lutetium nickel aluminum silicide Lu₂NiAl₄Si₂ in I4/mmm, no. 139 by MACE-MPA-0 (machine-learned potential) (remark: without LO-TO splitting) -> maximum zone-center phonon frequency (no LO-TO splitting) 339 1/cm
titanium copper boride Ti₂Cu₆B in Fm3̄m, no. 225, keeping the Ti₂Ir₆B lattice by BEEF-vdW -> average DOS within approximately ±0.2 eV of the Fermi level 0.900 states/eV per atom, spin polarisation in the vicinity of the Fermi level 25.78 %, largest local magnetic moment (spin contribution) 1.113 Bohr magnetons
PAt₃ in R3̄, no. 148 by r2SCAN+D3(BJ) -> calculated minimum direct band gap 1.825 eV
manganese rhodium cobalt germanide MnRhCoGe in F4̄3m, no. 216, uniaxial [111] strain of -1% by AM05 -> calculated band-gap energy 0.00 eV
manganese cobalt silicide Mn₃Co₄Si in P4/mmm, no. 123 by PBEsol+DMFT -> calculated band-gap energy 0.00 eV
Zr-Fe-Ni compound Zr₄FeNi in I422, no. 97 by hybrid DFT (HSE06) -> elastic stiffness c33 201.8 GPa, elastic stiffness c44 36.44 GPa, Hill-averaged Poisson ratio 0.422
InSb (indium monoantimonide), -1.6% isotropic strain within the (110) plane by DFT (r2SCAN) -> energy difference ΔE with respect to the unstrained lattice 4.730 meV/atom, direction-averaged in-plane stress σip (positive for tension) -1.392 GPa
cadmium zinc selenide CdZnSe₂ in P3m1, no. 156, -3.6% isotropic strain within the (0001) plane by PBEsol+D3 -> wavenumber of the lowest-lying optical phonon at the Brillouin zone centre (negative if imaginary) 27.11 1/cm